First-principles data

- CH2CH2OH adsorbed on Mo(110): r2SCAN+rVV10//rev-vdW-DF2 (remark: the same calculation in rev-vdW-DF2 missed its lab check) formation energy E_f with respect to gaseous CH4, H2O and H2 0.91 eV
- InGaZnO4 in a low-density amorphous state at 4.75 g/cm³, In atom (bonded to 5 O; 3.91 Å from the defect) at an O vacancy holding one H (charge +1; as H on metal; the missing O was bonded to 2 In and 1 Ga; nearest metals Ga at 1.9 Å, In at 2.1 Å, In at 2.5 Å, Ga at 3.3 Å and In at 3.7 Å): r²SCAN (remark: such values missed their lab check, which had only other elements; a learned potential made the glass; the sign means little, as η is near 1) ¹¹⁵In nuclear quadrupole coupling constant (C_Q) -229 MHz, η_Q 0.90
- HfO2(-111) (monoclinic, hydroxylated, 2.3 terminal OH nm⁻² + 2.3 bridging OH nm⁻²), C atom (in C6H17HfN2; bonded to 3 H and C; one of 2 alike) of the adsorbed product of the step O-Hf(NEtMe)3* → O-HfH(NEtMe)2* + MeN=CHMe (earlier: Hf(NEtMe)4 binds at O-H and loses NEtMe as HNEtMe), adsorbed at an areal density of 0.76/nm²: r2SCAN ΔSCF on r2SCAN+rVV10 geometries (remark: not checked against measurements; the product may have lower forms) ΔBE(C 1s) vs. C bonded to 3 H and 1 C in Hf(NEtMe)4(g) -0.13 eV, initial-state part of the C 1s shift (relative to C bonded to 3 H and C in gaseous Hf(NEtMe)4) 0.54 eV, final-state (screening) part of the C 1s shift (relative to C bonded to 3 H and C in gaseous Hf(NEtMe)4) -0.67 eV
- reaction NH* + O* → OH* + N* on Si-terminated CoSi2(111) precovered with 16.1 Si per nm², slab area 1.12 × 10⁻¹⁴ cm² per cell: optB88-vdW//rev-vdW-DF2 (remark: not checked against measurements; the surface itself rearranges) ΔE_rxn (species adsorbed separately) -0.37 eV
- the reaction Ru(tmm)(CO)3(g) + CH3OH(g) → Ru(s) + CH3C(CH2)CH3(g) + HCHO(g) + 3 CO(g), tmm: trimethylenemethane: optB88-vdW//rev-vdW-DF2 (remark: this method missed its lab check, putting depositions too far uphill) ΔE_elec of reaction 2.34 eV, reaction free energy at 200 °C with each gas at 1 bar -0.08 eV, reaction free energy at 300 °C with each gas at 1 bar -0.53 eV, reaction free energy at 400 °C with each gas at 1 bar -0.97 eV
- W (110), bare, reaction [CH3O3S]* + Hf(NMe2)4 → NMe2* + [CH3O3S]Hf(NMe2)3* (Hf(NMe2)4 = tetrakis(dimethylamido)hafnium) at a full inhibitor layer of methanesulfonic acid (bound by MeSO3H → CH3SO3* + ½ H2; 6.1 per nm²), surface cell area 1.48 nm², p = 10 Pa: transition-state theory on rev-vdW-DF2//r2SCAN+rVV10 (remark: not checked against measurements; an inhibitor lifts off the surface, over an unknown barrier; from a constrained structure, not a true saddle; includes a rearrangement of the surface; the final products' energy is unknown; with estimated vibrations) common logarithm of the net per-site reaction rate in s⁻¹ at 150 °C, competition from other reactions ignored -83.3, common logarithm of the net per-site reaction rate in s⁻¹ at 250 °C, competition from other reactions ignored -68.7, common logarithm of the net per-site reaction rate in s⁻¹ at 350 °C, competition from other reactions ignored -58.7
- Pca2_1 ZrO2 (001) slab in vacuum (6 cation layers), polar axis [001], 2 HF added to each side of the 27 Å² surface cell, positive and negative refer to the as-cut polarization: one-shot HSE06 on r2SCAN+rVV10 orbitals and geometries (remark: not checked against measurements; the film left that phase as it relaxed, and what it became depends on the search; sensitive to the arrangement of H; the k-mesh can miss a band edge) ionization potential (IP) on the positive-polarization side 7.45 eV, ionization energy of the negative polar surface 7.46 eV, electron affinity (EA) on the face with positive polarisation charge 1.70 eV, electron affinity (negative polarization face) 1.70 eV, computed E_gap (counting any surface states) 5.75 eV
- SiO2 glass, reaction Si-O + H2O → Si-OH + H-O of one molecule with one Si-O bond, one representative site, d(Si–O) = 1.62 Å, ∠Si–O–Si = 128°, attacked Si bound to 4 O, leaving O to 2 Si: r2SCAN+rVV10 (remark: a learned potential made the glass) ZPVE contribution to the reactant-complex energy (w.r.t. the infinitely separated molecule and glass) 0.08 eV, zero-point energy correction to the transition-state energy relative to the free gas and the empty glass -0.01 eV, ZPE(products) − ZPE(free reactant molecule) − ZPE(empty glass) 0.09 eV
- Si(100)-(2×1), with one H on each dimer atom, C atom (in CH3; bonded to 3 H, and to Si of the surface) of reacted ZnMe2 (split into CH3Zn (on Si) and CH3 (on Si)), coverage 0.85 per nm²: r2SCAN on r2SCAN+rVV10 geometries (remark: other products may be lower) ground-state partial charge on C from Bader analysis -0.70 e, final-state partial charge on C from Bader analysis, including the charge of the core hole -1.41 e, Bader electrons gained by the adsorbate upon core-hole creation (overestimates the charge transfer) 0.30
- decomposition of adsorbed Al(acac)Cl2 to adsorbed AlCl2 and an adsorbed acetylacetonate ligand on the Al/Ni-terminated (110) surface of NiAl, acac: acetylacetonate: harmonic transition-state theory on r2SCAN+rVV10//rev-vdW-DF2 (remark: the same calculation in rev-vdW-DF2 missed its lab check on barriers) log10(k_f/s⁻¹) at 200 °C 5.4, log10(k_f/s⁻¹) at 300 °C 6.8, log10(k_f/s⁻¹) at 400 °C 7.8, log10 of the site-normalized backward rate constant in s⁻¹ at unit coverages, 300 °C 10.5, log10 of the reactive sticking probability at 300 °C -1.4
- amorphous In-Ga-O with In:Ga = 2:1, In atom (neighbours O at 2.14, 2.15, 2.17, 2.19 and 2.21 Å; nearest metal Ga at 3.31 Å; 4.74 Å from the defect) at an O vacancy (charge +1; the missing O was bonded to 3 In; nearest metals In at 1.9 Å, In at 2.1 Å, In at 2.3 Å, In at 3.4 Å and In at 3.4 Å): HSE06 on r2SCAN geometries (remark: a learned potential made the glass; this form is never the stable one in HSE06) local s spin magnetization inside the PAW sphere 0.005 electrons, n_p↑ − n_p↓ within the atomic PAW sphere 0.003 electrons, local d spin magnetization in the PAW sphere 0.001 electrons
- HfSiO4 (space group I41/amd), vacancy of Si, charge +1, spin 3/2, about Cs symmetry, nucleus: Si with 4 O at 1.63 Å, 3.69 Å from the atom with the most spin: r2SCAN on HSE06 geometries (remark: this charge is never the stable one; a lower, rearranged state exists; the state is in doubt; the ground state is unsure) site spin magnetisation (Voronoi-cell integration) 0.010 electrons
- amorphous Al2O3 with 7.2 OH/nm², reaction C2H5O* + H2O → EtOH + OH* at a full inhibitor layer of ethanol (bound by EtOH + OH* → C2H5O* + H2O; 5.4 per nm²), surface cell area 1.11 nm², p = 10 Pa: transition-state theory on optB88-vdW//r2SCAN+rVV10 (remark: r2SCAN+rVV10 missed its lab check on layers' densities and losses; one patch of a glass that a learned potential made; the reference surface relaxed to a lower form; the slab has a lower form) Arrhenius E_a of the reaction from the adsorbed state at 250 °C 0.78 eV, log10 of the rate constant from the adsorbed state in s⁻¹ at 250 °C 4.8, log k_b (base 10, backward reaction, s⁻¹) at 250 °C 12.4, log10 of the reaction probability at 250 °C -4.3
- gaseous Ni(dmamp)2, name: bis(1-dimethylamino-2-methyl-2-propoxo)nickel: ωB97M-V//ωB97X-D3(BJ) singlet–triplet electronic energy gap (E_T − E_S) 0.20 eV
- gas-phase reaction HfCl4 + Si(NH2)(OSiH3)3 → Hf(NH2)Cl3 + SiCl(OSiH3)3, second reactant: a molecular model of an amino group on oxide; surface modeled: silicon oxynitride: ωB97M-V//ωB97X-D3(BJ) (remark: not checked against measurements; the pair has a much lower bound form, so the molecule may stay on the site instead) enthalpy change from reactants to products at 298 K 45.1 kJ mol⁻¹, ΔG_rxn (100 °C, 1 bar) 27.6 kJ mol⁻¹, ΔG_rxn (200 °C, 1 bar) 23.5 kJ mol⁻¹, ΔG_rxn (300 °C, 1 bar) 19.3 kJ mol⁻¹, ΔG_rxn (400 °C, 1 bar) 15.3 kJ mol⁻¹
- Ni(iPr-dad)2 adsorbed on Ni/Si-terminated NiSi(111) precovered with 13.0 Si per nm², 1.54 nm² cell, iPr-dad: 1,4-diisopropyl-1,4-diazabutadiene: RPBE//rev-vdW-DF2 (remark: the same calculation in rev-vdW-DF2 missed its lab check on clean surfaces; the search may have missed a lower arrangement of the layer) adsorption energy (negative values indicate binding) 0.58 eV